DFT results

Mo3VTe8 [P-6m2], Se substituting for Te (site 3 of 4), 1 in 24 / optPBE-vdW / theoretical highest occupied to lowest unoccupied eigenvalue gap 0.000 eV
Ti3SiC [Pnma, orthorhombic], (001) slab, film thickness 17.6 Å / HISS (remark: doubtful: it includes the strain energy of another functional's geometry) / γ_surf 2.65 J/m2
IrCo6Ni5 [Immm, orthorhombic], (001) slab, film thickness 5.2 Å / DFT (LDA) / magnetic moment per atom 1.20 μ_B/atom
RhPdZnGa [F-43m, cubic], (110) slab, film thickness 17.0 Å / DFT-r2SCAN / density of states N(E) averaged over approximately EF ± 0.2 eV 0.373 states/eV per atom